Computed values

According to WC, a 2D form of BiSbTe3 (biaxially strained in-plane by +0.8%) has an electron affinity of 4.49 eV. According to PBE, the cobalt(II) telluride (10-10) surface (P63/mmc, #194) (film thickness 10.0 Å) has a work function of 4.36 eV. According to PBEsol, Cl substituting for C (next to 6 Ti) in TiVRuC (P-3m1) (1 in 8) has a substitution energy of 1.65 eV. At the optB86b-vdW level, the CoNiSi2 (001) surface (P21, #4) (film thickness 13.4 Å) (remark: doubtful: it includes the strain energy of another functional's geometry) shows a surface energy of 1.56 J/m². According to r2SCAN, the Cu2InScO4 (11-20) surface (P-3m1, #164) (film thickness 8.1 Å) has a mean distance to the nearest neighbour of 1.883 Å, a distance between the film's outermost nuclei of 6.602 Å and a shortest distance between two atoms of 1.808 Å. According to WC, a Ge dopant on a Ga site (Ge(Ga)) (site 2 of 3) in GaAlN2 (P3m1, #156) (with 11.1% germanium) has a theoretical widest gap near the Fermi level of 2.546 eV and a theoretical gap between filled and empty levels of 0.000 eV. At the rev-vdW-DF2 level, Sn2SbS2I3 (Cmc21) shows an electron effective mass of 0.25 electron masses. At the PBE level, a Nb dopant on a Ti site (Nb(Ti)) (site 1 of 3) in Ti5Al2C3 (R-3m, #166) (with 6.67% niobium) shows a lattice constant a of 3.082 Å, a lattice constant c of 48.55 Å, a mean distance from the doped site to its 6 nearest neighbours of 2.223 Å and a change in volume per atom of 0.537 %. According to r2SCAN, a 2D form of 1T-hafnium diselenide (P-3m1, #164) (5 monolayers) has an electron affinity of 5.10 eV. At the MACE-MPA-0 (machine-learned potential) level, InAl3O6 (R3) shows a volume of 9.7 Å³ per atom. According to PBE, a Ga dopant on a Ge site (Ga(Ge)) in GeSi3C3Sn (P3m1, #156) (1 out of 4) (remark: doubtful) has a density of states within about 0.4 eV of the Fermi level of 0.133 states/eV per atom. According to MACE-MPA-0 (machine-learned potential), BaSrZrTiO6 (F-43m, #216) has a bulk modulus of 158 GPa. According to PET-OMat-S (machine-learned potential), Mn2HgS3 (Imm2, #44) has a volume of 23.7 Å³ per atom. At the PBEsol level, the (11-20) surface of In5P2AsSb2 (R3m) (8.7 Å film) shows an electron affinity of 3.98 eV. As measured, undoped Al4C3 (R-3m) has a band gap of 3.0 eV (approximate value). According to PBE, P substituting for C (5-fold site) in rhombohedral Al4C3 (R-3m) (1 in 12) has a theoretical widest gap near the Fermi level of 1.124 eV and a theoretical gap between filled and empty levels of 0.000 eV. At the MACE-MPA-0 (machine-learned potential) level, the iron palladium (10-10) surface (R-3m, #166) (film thickness 4.7 Å) shows a surface energy of 1.58 J/m².